Simulation summary

## PtCuSr2O6 (I4/m, #87)
r²SCAN results
net magnetic moment μ: 0.3 μ_B/atom

## Pd3Cs2Se4 (Fmmm, #69)
HSEsol results
net magnetic moment μ: 0.0 μ_B/atom

## MnMgGd2O6 (R-3, #148)
r2SCAN+U+rVV10 results
net magnetic moment μ: 0.0 μ_B/atom

## Zn4AsPI2 (I-4)
HSEsol results
net magnetic moment μ: 0.0 μ_B/atom

## LiCN (I4mm, #107)
r²SCAN results
net magnetic moment μ: 0.0 μ_B/atom

## γ-CuBr (F-43m)
r2SCAN+rVV10 results
net magnetic moment μ: 0.0 μ_B/atom

## CsSnF3 (P213)
GGA-PBE results
net magnetic moment μ: 0.0 μ_B/atom

## PtPrSi (I41md, #109)
GGA-PBE results
remark: 4f moments left out
net magnetic moment μ: 0.0 μ_B/atom

## ZnPd2Ca6 (P-62m, #189)
GGA-PBEsol results
net magnetic moment μ: 0.0 μ_B/atom

## PbBr2 (Cmce)
GGA-PBE results
net magnetic moment μ: 0.0 μ_B/atom

## FeBiO3 (Pna21, #33)
r²SCAN results
net magnetic moment μ: 0.0 μ_B/atom
experimental value: FeBiO3 (perovskite): saturation moment per atom = 0.01 μB (in a saturating field, 5 K, weak ferromagnetism of canted antiferromagnet, epitaxial film, SQUID magnetometry)

## rock-salt CdTe
r2SCAN+rVV10 results
net magnetic moment μ: 0.0 μ_B/atom

## TcO(SO4)·H2O (P-1, #2)
r²SCAN results
net magnetic moment μ: 0.0 μ_B/atom

## Rb2CO3 (P21/c)
r²SCAN results
net magnetic moment μ: 0.0 μ_B/atom

## Ni2MnS3 (P63/mcm)
r²SCAN results
net magnetic moment μ: 0.0 μ_B/atom

## Bi2Au3Na2Cs (R-3m, #166)
r2SCAN+rVV10 results
net magnetic moment μ: 0.0 μ_B/atom

## Mg3SiS4Br2 (Pnma, #62)
r²SCAN results
net magnetic moment μ: 0.0 μ_B/atom

## Ni3Ti-type Pt3Hf
r²SCAN results
net magnetic moment μ: 0.0 μ_B/atom

## LiTcNF5 (P-1)
r²SCAN results
net magnetic moment μ: 0.0 μ_B/atom

## VEu2O3Br (P4/nmm, #129)
GGA-PBE results
net magnetic moment μ: 0.0 μ_B/atom

## MnRbF4 (P-1, #2)
r2SCAN+U+rVV10 results
remark: the magnetic order is undecided
net magnetic moment μ: 0.7 μ_B/atom

## AlCoFeTi (F-43m, #216)
GGA-PBE results
net magnetic moment μ: 0.0 μ_B/atom

## RhLiSe2 (P-3m1, #164)
optB86b-vdW results
net magnetic moment μ: 0.0 μ_B/atom

## Bi2Ge2Sb2Te5 (R-3m)
GGA-PBE results
net magnetic moment μ: 0.0 μ_B/atom